Computed values

DFT (r2SCAN) predicts that PbHgS2 (P3m1) has a ρ<sub>calc</sub> of 6.468 g/cm3, an average nearest-neighbor distance of 2.647 Å, a cell parameter a of 4.219 Å, a c lattice constant of 15.71 Å and a ⟨d<sub>NN</sub>⟩ (Pb site, 4-fold coordination) of 2.864 Å.